| formula | case | theory | remark | site spin magnetisation (Voronoi-cell integration) [electrons] |
|---|---|---|---|---|
| Si | Au–B complex (Au(Si)–B(Si)), charge 0, spin 1, about C1 symmetry, nucleus: Au with 1 B at 2.27 Å and 3 Si at 2.47 to 2.49 Å, part of the defect, 2.27 Å from the atom with the most spin | r²SCAN on HSE06 geometries | the ground state is unsure | 0.297 |